Task: estimate the r²SCAN+rVV10 result for the reaction PH3(g) → PH2* + H* (dissociative adsorption) at the two atoms of one dimer (bare Ge and bare Ge) on otherwise Cl-covered Ge(001)-2×1 (2.56 nm² cell).
Answer: R(P-Ge) in the transition-state geometry, new bond 2.34 Å, R(H-Ge) in the transition-state geometry, new bond 1.90 Å, TS bond length of the P–H bond that is cleaved 1.67 Å and minimum possible magnitude of the imaginary frequency at the saddle point 891 cm^-1

Q: What does r²SCAN+rVV10//rev-vdW-DF2 give for an adlayer of HfCp on Si-terminated HfSi(210) (axes b < c < a) (1.07 nm² cell) (remark: not checked against measurements; lies above a mixture of thinner and denser layers in rev-vdW-DF2)?
A: The average formation energy per adsorbate with respect to solid Hf, CH₄ gas and H₂ gas, 1.9 adsorbates/nm² is 4.95 eV.

Q: What does harmonic transition-state theory on RPBE//rev-vdW-DF2 give for the N₂H₄ + F → NH₂NH + HF reaction with all species adsorbed on Ir(211)?
A: The log10 of the site-normalized forward rate constant in s⁻¹ at unit coverages, 200 °C is 10.6, the log10 of the site-normalized forward rate constant in s⁻¹ at unit coverages, 300 °C is 10.9, the log10 of the site-normalized forward rate constant in s⁻¹ at unit coverages, 400 °C is 11.1 and the log10 of the site-normalized backward rate constant in s⁻¹ at unit coverages, 300 °C is 12.7.

Task: estimate the r²SCAN on r²SCAN+rVV10 geometries result for an S atom (in CH3O3S; bonded to 3 O and C) of reacted MeSO3H (split into CH3O3S (on Zr) and H (on O)) on hydroxylated (1̄11) surface of monoclinic ZrO₂ with 4.5 bridging OH groups per nm² (adsorbed at a surface density of 0.75 × 10¹⁴ per cm²) (remark: other products may be lower).
Answer: net Bader charge of the sulfur atom in the ground state 3.22 e, net Bader charge of the core-ionized sulfur atom, core-hole charge included 2.37 e and adsorbate Bader electron gain in the core-hole state (overstates charge transfer) 0.16

Task: estimate the PBEsol + Landauer transport result for the antiphase boundary on (1 0 0) with displacement vector 1/3[0 0 1] in C11b WSi2 (remark: the same calculation in r2SCAN missed its lab check on pure metals' clean boundaries; sensitive to the cell, as the crystal has few channels).
Answer: resistance-area product 7.44 fΩ m², ⟨R⟩, average electron reflection probability 50.2 % and Landauer conductance divided by cross-sectional area 0.06745 ×10¹⁵ S/m²

Q: What does PBE0-D3(BJ) give for the gas-phase reaction Al(CH3CH(CH2)CH3)2Br → Al(CH3CH(CH2)CH3)(CH3)Br + CH3CHCH2?
A: The imaginary-mode wavenumber at the first-order saddle point, sign dropped is 452 cm^-1, the C···C distance in the TS, breaking bond is 2.14 Å, the transition-state Al–C bond length for the bond being broken is 2.005 Å and the length of the forming Al-C bond in the transition state is 2.118 Å.

Q: What does HSE06 give for interstitial H near the interface of Al2O3 on GaN(0001) (5.1 Å into the amorphous Al2O3 from interface 1, the Ga face, (0001), of GaN against Al2O3, bonded to 1 O at charge +1, bonded to 1 Al at charge -1) (remark: one site in one model; includes a wider rearrangement of the stack; this method missed its lab check; includes rebonding)?
A: The mass-weighted distortion ΔQ (+1/-1) is 10.4 amu^½ Å.

Q: What does PBEsol on r²SCAN geometries give for one impact of a neutral 14 eV Ar atom on graphite(0001) (incident at 60° from the normal, on a line that passes 1.42 Å from C at the top and 1.17 Å from C at the top, slab at 0 K, at the moment of the greatest force on the projectile) (remark: not checked against measurements; one trajectory, not a mean)?
A: The relative potential energy (reference: substrate at rest, projectile far from the surface) is 2.73 eV.